When CaInO6I (P312, trigonal) is calculated with LDA, the one-third of the trace of the high-frequency dielectric tensor is 3.561, the long-wavelength refractive index n_∞ averaged over polarisation directions is 1.887 and the extraordinary minus ordinary refractive index is -0.162.
We ran rMS-RPBEl on PdNi2Ga (P4/mmm, tetragonal) and found that its mean atomic volume is 12 Å3/atom.